First-principles data

formula, symmetry, case, theory, remark, result
amorphous SiO₂ functionalized with 4.1 Si-CH₃ groups per square nanometer, -, "reaction SiMe3(NMe2) → SiMe3* + NMe2* (opening one of the surface's Si-O bonds; SiMe3(NMe2) = (dimethylamino)trimethylsilane), 1.45 nm² cell", r2SCAN+rVV10, this method missed its lab check on barriers; a higher saddle may lie on the way; an unconfirmed saddle; may include the release of crowding strain; one patch of a glass that a learned potential made; the slab may have a lower form, activation barrier (from the adsorbed state) 1.51 eV; transition-state energy (relative to the separated reactants) 0.90 eV
hexagonal LaPdPb, P-62m, r2SCAN structure, r2SCAN + spin-orbit coupling, -, "product ρλ of resistivity and mean free path (constant mean free path, along a) 58.9 ×10⁻¹⁶ Ω m²; product ρλ of resistivity and mean free path (constant mean free path, along c) 24.6 ×10⁻¹⁶ Ω m²; product ρλ of resistivity and mean free path (constant mean free path, from the conductivity's mean over directions) 40.2 ×10⁻¹⁶ Ω m²"
bixbyite In₂O₃, Ia-3, "hydrogen–vacancy complex (Hᵢ–V(O)), net spin 1 μB at charge +2 and 0 μB at charge +1, in a metastable form at charge +1", HISS, one charge is never the lowest (negative U); the pair isn't bound at some charges; such values missed their lab check, "relaxation energy (charge +2, from the geometry of charge +1) 0.80 eV; Huang Rhys factor (charge +2, from the geometry of charge +1) 35; effective phonon energy (charge +2, along the +2/+1 configuration coordinate) 18 meV; effective phonon energy (charge +1, along the +2/+1 configuration coordinate) 18 meV"
non-crystalline Al₂O₃ layer over a non-crystalline InGa₃Zn₂O₈ underlayer, -, "O atom (bonded to 1 H at 0.99 Å, 1 Ga at 1.96 Å and 1 Zn at 2.21 Å; bonded to the added H; 4.0 Å into the amorphous InGa3Zn2O8 from the interface) at W on Ga's site with added H (charge +3; spin moment 1 μB; 2.7 Å into the amorphous InGa3Zn2O8 from the interface) in a stack", PBEsol ΔSCF on HSE06 geometries, atoms' shifts narrowly missed their lab check; one small model of the interface; includes a wider rearrangement of the stack; a lower structure may be missing, initial-state part of the O 1s shift (relative to the mean line inside the amorphous InGa3Zn2O8 without the defect) 1.16 eV; final-state (screening) part of the O 1s shift (relative to the mean line inside the amorphous InGa3Zn2O8 without the defect) 0.37 eV
clean (0001) face of Al₂O₃ in the alpha phase, -, "surface Al atom (bonded to 3 O, and to C of the adsorbate; 0.4 Å above the adsorbate-free surface's top heavy atom) beside reacted GaEt3 (split into C4H10Ga (on Al and O) and C2H5 (on Al)), coverage 0.73 per nm²", HSE06 ΔSCF on r2SCAN+rVV10 geometries, "its lab check passed, but had no case like this; its calibration, in a metal, may not carry over; other products may be lower", "core-level Al 2p3/2 binding energy (from the vacuum level of the adsorbate-free surface, calibrated to one measured line) 78.55 eV"
monoclinic HfO₂, -, "nitrogen–fluorine complex (N(O)–F(O)), in its lowest form at each charge", DD-r2SCAN, not checked against measurements, relaxation volume (charge 0) 2.3 Å³; slope of the formation energy with tensile biaxial strain in the (001) plane (charge 0) -34 meV/%; slope of the formation energy with tensile strain under uniaxial stress along [100] (charge 0) -28 meV/%
TiN(100) (clean surface), -, "trimethylamine adsorbed, 1.16 nm² cell", r2SCAN+rVV10, not checked against measurements, molecular adsorption energy (negative if bound) -1.12 eV
pyrite-type SiP₂, Pa-3, r2SCAN structure, DFT-HSE06, -, mean Fermi velocity 5.46 ×10⁵ m/s
non-crystalline InGaZnO₄ formed by cooling at 270 kelvin per picosecond, -, "O atom (bonded to 2 In and 1 Ga; 3.45 Å from the defect) at interstitial H (charge +1; as a hydroxyl; nearest metals Zn at 2.6 Å, In at 2.6 Å, In at 2.7 Å, Ga at 3.4 Å and Ga at 3.4 Å)", DFT-r2SCAN, "not checked against measurements; a learned potential made the glass; without the cell's charged background, about 0.2 eV higher per unit of positive charge; with the core hole its sign may differ", initial-state O 1s binding-energy shift (relative to its element's mean in the defect-free film) 0.59 eV; initial-state O 1s binding-energy shift (relative to the same atom without the defect) 0.13 eV
CoF⁻ formation through loss of neutral OH in DEA to gaseous CoF(OH), -, -, CCSD(T)//ωB97X-D3(BJ), not checked against measurements, thermochemical threshold energy at 0 K 2.84 eV
dissociation of adsorbed PH into adsorbed H and P on Al/Ni-terminated NiAl(110), -, -, RPBE//rev-vdW-DF2, -, activation barrier from the adsorbed reactant 0.33 eV
4H-SiC, -, "oxygen substitutional on carbon, 4H polytype, hexagonal (h) C site, charge +1, 1 unpaired electron, no free-carrier scattering, averaged over directions", r2SCAN + T-matrix and Boltzmann transport, "this method missed its lab check on dopants that give free carriers; the defect's scattering is probably a little low; leaves out scattering by the defect's spin or reorientation; rough, as it's largely extrapolated to long waves", lattice thermal conductivity at 300 K (1e21 defects/cm³) 88.3 W/(m K)
"H-transfer step from adsorbed HCOO to the Mo(110) surface, HCOO* → CO₂* + H*", -, -, harmonic transition-state theory on optB88-vdW//rev-vdW-DF2, the same calculation in rev-vdW-DF2 missed its lab check on barriers, "log10 of the forward rate constant in s⁻¹ (200 °C) 7.5; log10 of the forward rate constant in s⁻¹ (300 °C) 8.5; log10 of the forward rate constant in s⁻¹ (400 °C) 9.3; log10 of the backward rate constant in s⁻¹ (300 °C, per site at unit coverages) 6.6"
amorphous Ga-Zn oxide (Ga:Zn = 2:1), -, "Ga atom (bonded to 4 O at 1.79 to 1.91 Å), defect-free, quenched sample 1", DFT-r2SCAN, such values missed their lab check; a learned potential made the glass, quadrupole coupling C_Q of ⁷¹Ga 23.5 MHz; field-gradient asymmetry η 0.52
gas-phase DEA reaction SiHFI₂ + e⁻ → SiHFI + I⁻, -, -, ωB97M-V//ωB97X-D3(BJ), not checked against measurements, thermochemical threshold energy at 0 K 0.21 eV
N at the Σ3 (111)[1-10] symmetric tilt grain boundary in fcc Rh, -, one solute atom per 0.75 nm², DFT-PBEsol, the same calculation in r2SCAN missed its lab check, segregation energy from an interstitial site in bulk Rh (negative if bound) (most stable site) -0.01 eV
the gas-phase reaction BH2(CF3) → BH + CHF3, -, -, CCSD(T)//PBE0-D3(BJ), not checked against measurements, activation enthalpy at 298 K (one step) 392.1 kJ/mol
oxygen segregated at the Ru(0001)∥N-terminated WC-type TaN(0001) coincidence interface, -, "one solute atom per 1.01 nm², matched at 16:13 surface cells, rotated by 13.9°, TaN strained by 2.2% and 2.2%", DFT-r2SCAN, "this method missed its lab check; an idealized interface, with no sites tried inside the TaN; the fracture surfaces are metastable", Rice-Wang change in the work of separation per solute atom (negative if embrittling) (solute on the TaN fracture surface) -2.74 eV; change in the work of separation per area (solute on the TaN fracture surface) -0.43 J/m²
surface reaction CH₃C_ads → CH₃_ads + C_ads at the Si-terminated (110) surface of Mo₃Si, -, -, optB88-vdW//rev-vdW-DF2, the same calculation in rev-vdW-DF2 missed its lab check, activation barrier from the adsorbed reactant 1.79 eV
Σ5 (110)/(7-10)[001] asymmetric tilt grain boundary in fcc Cu, -, -, DFT-r2SCAN, this method missed its lab check, grain boundary energy 1.044 J/m²; excess volume per area 0.30 Å
amorphous InGaZnO_x (In/Ga/Zn molar ratio 1/3/2), -, "O atom (bonded to 1 In and 2 Ga at 1.80 to 2.08 Å), defect-free, quenched sample 4", r2SCAN with semicore states, such values missed their lab check; a learned potential made the glass, quadrupole coupling C_Q of ¹⁷O 5.01 MHz
As + Ta system (two neutral atoms in free space), -, "lowest electronic state found, spin-unrestricted", scalar-relativistic CCSD(T), unlike r2SCAN's, net number of unpaired spins (1.3 Å apart) 2; net number of unpaired spins (1.5 Å apart) 2; net number of unpaired spins (2.2 Å apart) 0.00
amorphous In-Ga mixed oxide with a molar In-to-Ga ratio of 1:1, -, "O atom (of a hydroxyl; neighbours Ga at 1.89 Å (which has 3 O), In at 2.16 Å (7 O); H at 0.980 Å; 0.98 Å from the defect) at an O vacancy holding two H (charge +2; as one H on metal and a hydroxyl; the missing O was bonded to 1 In and 2 Ga; nearest metals Ga at 1.6 Å, In at 2.1 Å, Ga at 2.7 Å, Ga at 3.0 Å and In at 3.2 Å)", r2SCAN ΔSCF, "a learned potential made the glass; without the cell's charged background, about 0.2 eV higher per unit of positive charge", core-level O 1s binding-energy shift (relative to its element's mean in the defect-free film) 1.63 eV
TaC(001)/m-HfO₂(001)/TaC(001) stack, -, Hf atom (bonded to 4 O at 1.88 to 2.28 Å and 1 Ta at 3.08 Å; 3.0 Å into the monoclinic HfO2(001) from the electrode's outer plane) in a stack, DFT-r2SCAN, one small model of the interface, Bader charge of Hf (ground state) 2.05 e; gain of electrons on the atom with a core hole (in the bands within about 1 eV of the Fermi level) 0.05
"Cl-transfer step from adsorbed CH₃Cl to the Ir(111) surface, CH₃Cl* → CH₃* + Cl*", -, -, RPBE//rev-vdW-DF2, not checked against measurements, reaction energy (each species adsorbed separately) -0.75 eV
polar orthorhombic (Pca21) HfO2 with uncompensated vacancies on 1.56% of the O sites, -, "(001) film at -2% biaxial strain, Hf32O63 cell", r2SCAN+rVV10, -, density 10.846 g/cm³; effective polar phonon frequency 332 cm-1
diamond cubic Si, Fd-3m, "platinum substitutional, charge +1, spin 1/2, about C3v symmetry, nucleus: Si with 4 Si at 2.35 to 2.36 Å, 3.8 Å from the atom with the most spin, mean of 3 alike", DD-PBE0 on HSE06 geometries, the isotropic part lacks core polarization, isotropic ²⁹Si hyperfine coupling a -15.5 MHz; axial ²⁹Si hyperfine coupling b (A∥ = a + 2b) -3.99 MHz
"tetragonal (P42/nmc) ZrO₂ with Ce on 12.5% of the cation sites, the dopants occupying adjacent cation planes in turn, normal to the c axis of the polar phase", -, "stress-free, Zr28Ce4O64 cell", DFT-r2SCAN, the same calculation in r2SCAN+rVV10 missed its lab check, mean static permittivity (at fixed strain) 54.8; lowest principal static permittivity (at fixed strain) 20.6; middle principal static permittivity (at fixed strain) 67.8; highest principal static permittivity (at fixed strain) 76.1
"hydroxylated monoclinic ZrO2(-111), with 4.5 bridging OH per nm²", -, "reaction O-H* + Ru(EtCp)2 → O-Ru(EtCp)* + EtCpH (Ru(EtCp)2 = bis(ethylcyclopentadienyl)ruthenium), 1.33 nm² cell", ωB97M-V//r2SCAN+rVV10, r2SCAN+rVV10 missed its lab check on barriers, activation barrier (from the adsorbed state) 2.20 eV; transition-state energy (relative to the separated reactants) 1.01 eV
amorphous InGaZnO_x (In/Ga/Zn molar ratio 3/1/1), -, "In atom (bonded to 6 O; 3.80 Å from the defect) at interstitial H (charge -1; as a hydroxyl; nearest metals In at 2.7 Å, In at 2.8 Å, In at 2.9 Å, Ga at 2.9 Å and Zn at 3.1 Å)", HSE06 on r2SCAN geometries, "such values missed their lab check, which had only other elements; a learned potential made the glass; it may ionize in a larger cell; metals trap two of the electrons, and in HSE06 such forms are almost never as stable as charge +1; includes a lasting rearrangement of the glass", quadrupole coupling C_Q of ¹¹⁵In 226 MHz
"P21/c Hf₀.₅Zr₀.₅O₂ co-doped with 6.25% Gd and 3.12% Ce on the cation sublattice, charge-compensated by vacancies on 1.56% of O sites", -, "stress-free, one quasi-random Zr15Hf14Gd2CeO63 cell", r2SCAN+rVV10, not checked against measurements, Hill bulk modulus 172 GPa; Hill shear modulus 85 GPa
gas-phase dissociative electron attachment e⁻ + tBuCOOH → (CH3)3CCO + OH⁻, -, parent molecule: pivalic acid, CCSD(T)//ωB97X-D3(BJ), not checked against measurements, thermochemical threshold energy at 0 K 2.81 eV